DFT results

crystal  symmetry  system  functional  volume [Å³ per atom]
Hf7ZrC8  C2/m  at 5 GPa  DFT (LDA)  12
cubic KLaTi2O6  No. 225  -  DFT (LDA)  11
rhombohedral BaPbH6  No. 166  at p = 12 GPa  DFT (PBE)  11
GaAlSb2  Cm  -  DFT (PBE)  24
monoclinic ordered Cs0.5Rb1.5Se3  No. 8  -  PET-MAD-S 1.6 (machine-learned potential)  36
Cr3GaB4  Pmmm  +1.2% biaxial strain in the (001) plane  revTPSS  9
hexagonal ordered Sn0.5Ge0.5  No. 186  -  DFT (PBEsol)  29
CaFe2HfO6  R32  -  DFT (PBEsol)  10
CaMgCo2Al8  Cmmm  +2% biaxial strain in the (001) plane  DFT (LDA)  17
SrHF  F-43m  +1.5% biaxial strain in the (001) plane  LAK  17
monoclinic InAl5PAs5  No. 8  -  r2SCAN+D4  23
trigonal ordered WTaS1.5Se2.5  No. 156  -  PBE+D3(BJ)  20